{"formula": "FeCoB", "sg": "#69", "case": "(110) face, film thickness 7.1 Å", "xc": "PBEsol", "spin polarisation near the Fermi level [%]": -33.83, "largest spin moment on one atom [μB]": 2.667}
{"formula": "rock-salt yttrium nitride", "case": "Zr dopant on an Y site (ZrY), dopant: Zr, 12.5%", "xc": "r2SCAN", "lattice constant a [Å]": 4.847, "mean distance from the doped site to its 6 nearest neighbours [Å]": 2.344, "change in volume per atom [%]": -3.020}